Calculations on monoclinic Sn2HfS5Se (No. 8) with PET-OMat-S+D3(BJ) (machine-learned potential) yield a lowest zone-center optical phonon frequency (negative if imaginary) of 42.62 cm^-1.

Calculations on monoclinic SnCuAg2 (No. 11) with PET-MAD-S 1.6 (machine-learned potential) yield a lowest zone-center optical phonon frequency (negative if imaginary) of 62.21 cm^-1.

With PET-MAD-S 1.6 (machine-learned potential), we obtain for Y2PtPdBi2 (R3m) a lowest zone-center optical phonon frequency (negative if imaginary) of 59.07 cm^-1.

With EAM (force field), we obtain for trigonal AlCu2Ni (No. 156) a lowest zone-center optical phonon frequency (negative if imaginary) of 66.25 cm^-1.

With GGA-PBEsol, we obtain for tetragonal NiPdMn2 (No. 123) a lowest zone-center optical phonon frequency (negative if imaginary) of 132.0 cm^-1.

With PET-MAD-S 1.6 (machine-learned potential), we obtain for orthorhombic Al3Cu2Ir (No. 65) a lowest zone-center optical phonon frequency (negative if imaginary) of 13.85 cm^-1.

Calculations on hexagonal BiGaCu2 (No. 187) with SevenNet-l3i5 (machine-learned potential) yield a lowest zone-center optical phonon frequency (negative if imaginary) of 81.56 cm^-1.

With SevenNet-l3i5 (machine-learned potential), we obtain for trigonal Ni2Ge3 (No. 164) a lowest zone-center optical phonon frequency (negative if imaginary) of 68.54 cm^-1.

With LDA, we obtain for trigonal ordered Cd0.5Hg0.5S0.5Te0.5 (No. 156) a lowest zone-center optical phonon frequency (negative if imaginary) of 23.10 cm^-1.

Calculations on rhombohedral TiZr2S3Se3 (No. 146) with PET-OMAD-S+D3(BJ) (machine-learned potential) yield a lowest zone-center optical phonon frequency (negative if imaginary) of 76.15 cm^-1.

Calculations on monoclinic SnZnHf4 (No. 12) with PET-OMat-S (machine-learned potential) yield a lowest zone-center optical phonon frequency (negative if imaginary) of 69.71 cm^-1.

Calculations on orthorhombic Al3As2Sb (No. 44) with MACE-MPA-0 (machine-learned potential) yield a lowest zone-center optical phonon frequency (negative if imaginary) of 79.00 cm^-1.

With GGA-PBE, we obtain for trigonal ordered Cd0.25Zn0.75S0.5Se0.5 (No. 156) a lowest zone-center optical phonon frequency (negative if imaginary) of 35.51 cm^-1.

With MACE-MPA-0 (machine-learned potential), we obtain for orthorhombic Rh2FeCr (No. 47) a lowest zone-center optical phonon frequency (negative if imaginary) of 111.0 cm^-1.

Calculations on hexagonal ordered Ta0.5Nb0.5N (No. 187) with GGA-PBE yield a lowest zone-center optical phonon frequency (negative if imaginary) of 141.6 cm^-1.

Calculations on trigonal Al2InSrSb (No. 156) with PET-OMAD-S (machine-learned potential) yield a lowest zone-center optical phonon frequency (negative if imaginary) of 33.92 cm^-1.

Calculations on Pb3STe2 (I4/mmm) with MACE-MPA-0 (machine-learned potential) yield a lowest zone-center optical phonon frequency (negative if imaginary) of -83.22 cm^-1.

Calculations on tetragonal LaSi2NbO8 (No. 119) with MACE-MPA-0 (machine-learned potential) yield a lowest zone-center optical phonon frequency (negative if imaginary) of 103.2 cm^-1.

Calculations on trigonal ordered CuIn0.5Al0.5O2 (No. 164) with MACE-MPA-0 (machine-learned potential) yield a lowest zone-center optical phonon frequency (negative if imaginary) of 48.42 cm^-1.

Calculations on monoclinic Si3GeSn2 (No. 8) with PET-OMAD-S (machine-learned potential) yield a lowest zone-center optical phonon frequency (negative if imaginary) of 53.24 cm^-1.

With MACE-MPA-0 (machine-learned potential), we obtain for monoclinic NbTi3CN3 (No. 8) a lowest zone-center optical phonon frequency (negative if imaginary) of 139.1 cm^-1.

With SevenNet-0+D3(BJ) (machine-learned potential), we obtain for monoclinic TiSc2SiO7 (No. 8) a lowest zone-center optical phonon frequency (negative if imaginary) of 126.2 cm^-1.

With SevenNet-0 (machine-learned potential), we obtain for In4GaPAs4 (Imm2) a lowest zone-center optical phonon frequency (negative if imaginary) of 38.96 cm^-1.

With PET-MAD-S 1.6 (machine-learned potential), we obtain for rhombohedral CdPbSSe (No. 160) a lowest zone-center optical phonon frequency (negative if imaginary) of 26.48 cm^-1.

Calculations on monoclinic Ni3Pd (No. 11) with MEAM (force field) yield a lowest zone-center optical phonon frequency (negative if imaginary) of 139.2 cm^-1.

With bond-order (force field), we obtain for Cd4ZnTe5 (Imm2) a lowest zone-center optical phonon frequency (negative if imaginary) of 41.36 cm^-1.

Calculations on NbW2CN2 (P-6m2) with PET-MAD-S 1.6 (machine-learned potential) yield a lowest zone-center optical phonon frequency (negative if imaginary) of 119.7 cm^-1.

With PET-OMat-S (machine-learned potential), we obtain for monoclinic CuNi2Ru2 (No. 12) a lowest zone-center optical phonon frequency (negative if imaginary) of 139.9 cm^-1.

With GGA-PBEsol, we obtain for trigonal AgKBr2 (No. 164) a lowest zone-center optical phonon frequency (negative if imaginary) of 64.30 cm^-1.

With PET-OMat-S (machine-learned potential), we obtain for orthorhombic Ni4Fe (No. 71) a lowest zone-center optical phonon frequency (negative if imaginary) of 118.5 cm^-1.

Calculations on orthorhombic NbTaCTe (No. 44) with PET-MAD-S 1.6 (machine-learned potential) yield a lowest zone-center optical phonon frequency (negative if imaginary) of 78.24 cm^-1.

With PBE+D3(BJ), we obtain for InGaSSe (R3m) a lowest zone-center optical phonon frequency (negative if imaginary) of 52.89 cm^-1.